Computed values

formula	system	functional	remark	C_Q (e²qQ/h) of ⁷¹Ga [MHz]
InGaZnO₄ in a low-density amorphous state at 5.24 g/cm³	Ga atom (bonded to 4 O at 1.81 to 1.89 Å) (the 2nd highest in coupling of 3 such), defect-free, melt-quenched sample 1	r2SCAN with semicore states	such values missed their lab check; a learned potential made the glass	14.8